{"formula": "Fe4V(012) surface", "sg": "Fmmm, orthorhombic", "xc": "r²SCAN", "E_vac − EF [eV]": 3.98}
{"formula": "Rb2HgO2", "sg": "I4/mmm", "xc": "r²SCAN+rVV10", "shear modulus [GPa]": 13, "elastic modulus (E) [GPa]": 35}
{"formula": "BNi2Zn", "sg": "C2/m, monoclinic", "xc": "r²SCAN", "density ρ [g cm⁻³]": 8.15, "signed distance to the hull of all other phases (positive above) [meV/atom]": 1, "cohesive energy per atom [eV atom⁻¹]": 4.53, "Fermi-level density of states [per eV per atom]": 0.34}
{"formula": "KLaO2", "sg": "R-3m, rhombohedral", "xc": "HSE", "net spin moment [Bohr magnetons per atom]": 0.00}
{"formula": "TbFe4Al8", "sg": "I4/mmm", "case": "(111) surface, slab: large", "xc": "RPBE", "Ead of N using RPBE [eV]": -0.69, "Ead of O using RPBE [eV]": -1.45, "difference in energy of adsorption (N minus O) at the GGA-RPBE level [eV]": 0.75}
{"formula": "CsCdP", "sg": "P63/mmc", "xc": "HSE", "calculated minimum vertical gap between the valence and conduction bands [eV]": 1.07, "calculated band-gap energy (incl. SOC) [eV]": 1.04}
{"formula": "β1-trinickel silicide", "case": "carbon in an interstitial position (C(i))", "xc": "r²SCAN", "effective volume of one added carbon atom [Å³]": 9.9}
{"formula": "Au5LaZn", "sg": "Pnma, orthorhombic", "xc": "r²SCAN", "net spin moment [Bohr magnetons per atom]": 0.00}
{"formula": "AlCr7Nd8O24", "sg": "P-1, triclinic", "xc": "r²SCAN+U", "remark": "4f moments left out", "largest atomic magnetic moment [μ_B]": 2.38, "volume magnetization μ0M [T]": 0.08, "lowest energy among non-FM spin configurations, referenced to FM [meV per magnetic atom]": -43}
{"formula": "Zn2TiO4 (zinc orthotitanate)", "sg": "Pnma, orthorhombic", "case": "(310) facet", "xc": "r²SCAN", "surface energy [J m⁻²]": 0.79}
{"formula": "Cu16FeGa15S8Se24", "sg": "P1, triclinic", "xc": "r²SCAN", "net spin moment [Bohr magnetons per atom]": 0.00}
{"formula": "O4PbPt2", "sg": "P-1, triclinic", "xc": "r²SCAN", "bulk modulus K [GPa]": 105}